Computed values

formula, symmetry, case, method, calculated band gap [eV]
Zn2CdS3(1 0 0) surface, "I-4m2, #119", 7.9 Å thick layer, HSE06@PBE, 2.97
TbVO4, I41/amd, -, HSE06, 3.49